Calculated properties

Formula	Symmetry	Theory	Result
K2NaLuCl6	Fm-3m	the Bethe-Salpeter equation (on r2SCAN's bands)	total oscillator strength f_tot of the first bright exciton 0.40 per nm³; E(S1) − E(T1) 373.1 meV; oscillator strength of the first bright exciton along its strongest polarization direction 0.4 per nm³; S1 exciton binding energy (BSE) 2.154 eV; energy of the first bright exciton relative to the lowest singlet exciton 167 meV; offset above S1 of the lowest singlet exciton that is not optically dark 167 meV
Pr4Pt16B3	Pmm2	r2SCAN+rVV10	largest principal plasma frequency 3.43 eV; largest minus smallest principal plasma frequency 0.49 eV